Computed values

Within PBEsol + non-self-consistent spin-orbit coupling on rescaled r2SCAN geometries, a freestanding 3-nm-thick (110)-oriented thin film of cubic Ir (iridium) [Fm-3m] (22 monolayers, 300 K, transport along [1-10]) (remark: not checked against measurements) is found to have a G_ball/W of 53.2 G₀/nm, a Sharvin conductance per unit cross section GSh/A of 1.38 ×10¹⁵ S/m², a ballistic conductance per unit area normalised by its bulk value of 0.712 and a conductivity relative to bulk at the same constant relaxation time of 0.571.
Within r2SCAN meta-GGA, a freestanding 0.66-nm-thick (111)-oriented thin film of cubic Rh (rhodium) [Fm-3m] (3 atomic layers thick, top surface covered by an ordered hydrogen overlayer at 8 atoms nm⁻², T = 300 K, current ∥ [10-1]) (remark: not checked against measurements; magnetic here, unlike the bulk, perhaps spuriously; functionals differ widely on its moments) is found to have a G_ball/W of 13.8 G₀/nm, a Sharvin conductance per unit cross section GSh/A of 1.62 ×10¹⁵ S/m², a ballistic conductance per unit area normalised by its bulk value of 0.700, a conductivity relative to bulk at the same constant relaxation time of 0.500, a majority-spin ballistic conductance fraction G_maj/(G_maj + G_min) of 44 % and a ballistic conductance relative to the clean film along the same crystal direction of 0.779.
A freestanding 1.12-nm-thick (111)-oriented thin film of cubic RuAl (ruthenium aluminide) [Pm-3m] (13 atomic planes, Al termination on each side, ordered H adsorption on the top surface at 6.5 atoms nm⁻², [10-1] transport at 300 K) was studied in r2SCAN meta-GGA (remark: not checked against measurements), where its ballistic Landauer conductance per unit width at μ − EF = -0.2 eV equals 13.0 G₀/nm, its ballistic Landauer conductance per unit width at μ − EF = -0.1 eV equals 12.3 G₀/nm, its ballistic Landauer conductance per unit width at μ − EF = +0.1 eV equals 10.3 G₀/nm and its ballistic Landauer conductance per unit width at μ − EF = +0.2 eV equals 9.22 G₀/nm.
Within r2SCAN meta-GGA, a freestanding 1.75-nm-thick (110)-oriented thin film of cubic Au (gold) [Fm-3m] (12 monolayers, 300 K, transport along [001]) (remark: not checked against measurements) is found to have a ballistic Landauer conductance per unit width at μ − EF = -0.2 eV of 16.3 G₀/nm, a ballistic Landauer conductance per unit width at μ − EF = -0.1 eV of 16.5 G₀/nm, a ballistic Landauer conductance per unit width at μ − EF = +0.1 eV of 16.8 G₀/nm and a ballistic Landauer conductance per unit width at μ − EF = +0.2 eV of 17.0 G₀/nm.
Within RPBE on rescaled r2SCAN geometries, a free-standing 0.7 nm thick (110) film of TiAl [P4/mmm] (indices of the four-atom cell, 5 atomic layers, both faces Al-terminated, 300 K, current along [001]) (remark: not checked against measurements; functionals differ widely on its moments) is found to have a G_ball/W of 5.47 G₀/nm, a Sharvin conductance per unit cross section GSh/A of 0.597 ×10¹⁵ S/m², a ballistic conductance per unit area normalised by its bulk value of 0.834, a conductivity relative to bulk at the same constant relaxation time of 0.620 and a majority-spin ballistic conductance fraction G_maj/(G_maj + G_min) of 53 %.
Within RPBE on rescaled r2SCAN geometries, a freestanding 0.66-nm-thick (100)-oriented thin film of cubic CoSi (cobalt monosilicide) [P213] (12 atomic planes, Co/Si-terminated top and bottom, each cut 0.87 Å above the next Co/Si plane, 300 K, J ∥ lower-σ in-plane <100> axis) (remark: not checked against measurements; functionals differ widely on its moments; very sensitive to the Fermi level) is found to have a ballistic Landauer conductance per unit width at μ − EF = -0.2 eV of 3.23 G₀/nm, a ballistic Landauer conductance per unit width at μ − EF = -0.1 eV of 2.19 G₀/nm, a ballistic Landauer conductance per unit width at μ − EF = +0.1 eV of 3.57 G₀/nm and a ballistic Landauer conductance per unit width at μ − EF = +0.2 eV of 3.80 G₀/nm.
Within PBEsol on rescaled r2SCAN geometries, a freestanding 1.87-nm-thick (110)-oriented thin film of cubic Ta (tantalum) [Im-3m] (8 monolayers, 300 K, transport along [1-1-1]) (remark: not checked against measurements) is found to have a G_ball/W of 33.3 G₀/nm, a Sharvin conductance per unit cross section GSh/A of 1.39 ×10¹⁵ S/m², a ballistic conductance per unit area normalised by its bulk value of 0.771 and a conductivity relative to bulk at the same constant relaxation time of 0.612.
A free-standing 0.59 nm thick (101) film of MoSi2 [I4/mmm] (6 atomic layers, both faces Si-terminated and cut 0.99 Å above the next Mo layer, with 7.4 F atoms/nm² adsorbed in an ordered layer on the top face, 300 K, current along [010]) was studied in r2SCAN meta-GGA (remark: not checked against measurements), where its ballistic Landauer conductance per unit width at μ − EF = -0.2 eV equals 3.05 G₀/nm, its ballistic Landauer conductance per unit width at μ − EF = -0.1 eV equals 3.19 G₀/nm, its ballistic Landauer conductance per unit width at μ − EF = +0.1 eV equals 3.22 G₀/nm and its ballistic Landauer conductance per unit width at μ − EF = +0.2 eV equals 3.44 G₀/nm.
Within RPBE on rescaled r2SCAN geometries, a freestanding 0.69-nm-thick (11-20)-oriented thin film of hexagonal Os (osmium) [P63/mmc] (5 monolayers, 300 K, transport along [0001]) (remark: not checked against measurements) is found to have a ballistic Landauer conductance per unit width at μ − EF = -0.2 eV of 11.7 G₀/nm, a ballistic Landauer conductance per unit width at μ − EF = -0.1 eV of 12.1 G₀/nm, a ballistic Landauer conductance per unit width at μ − EF = +0.1 eV of 11.0 G₀/nm and a ballistic Landauer conductance per unit width at μ − EF = +0.2 eV of 11.5 G₀/nm.
Within PBEsol on rescaled r2SCAN geometries, a freestanding 1.85-nm-thick (100)-oriented thin film of cubic Ag (silver) [Fm-3m] (9 monolayers, 300 K, transport along [001]) (remark: not checked against measurements) is found to have a G_ball/W of 19.2 G₀/nm, a Sharvin conductance per unit cross section GSh/A of 0.814 ×10¹⁵ S/m², a ballistic conductance per unit area normalised by its bulk value of 0.935 and a conductivity relative to bulk at the same constant relaxation time of 0.896.
Within PBEsol on rescaled r2SCAN geometries, a freestanding 1.04-nm-thick (100)-oriented thin film of cubic RhAl (rhodium aluminide) [Pm-3m] (7 atomic layers thick, Al-terminated top and bottom, current in the [011] direction at 300 K) (remark: not checked against measurements; the relaxation wasn't fully converged; functionals differ widely on its moments) is found to have a G_ball/W of 10.2 G₀/nm, a Sharvin conductance per unit cross section GSh/A of 0.761 ×10¹⁵ S/m², a ballistic conductance per unit area normalised by its bulk value of 1.80, a conductivity relative to bulk at the same constant relaxation time of 1.03 and a majority-spin ballistic conductance fraction G_maj/(G_maj + G_min) of 58 %.
Within r2SCAN meta-GGA, a freestanding 1.01-nm-thick (0001)-oriented thin film of hexagonal TaN (tantalum nitride) [P-6m2] (7 atomic layers thick, Ta-terminated top and bottom, current in the [11-20] direction at 300 K) (remark: not checked against measurements; magnetic here, unlike the bulk, perhaps spuriously; functionals differ widely on its moments; another spin state competes) is found to have a G_ball/W of 6.48 G₀/nm, a Sharvin conductance per unit cross section GSh/A of 0.497 ×10¹⁵ S/m², a ballistic conductance per unit area normalised by its bulk value of 13.9, a conductivity relative to bulk at the same constant relaxation time of 13.5 and a majority-spin ballistic conductance fraction G_maj/(G_maj + G_min) of 18 %.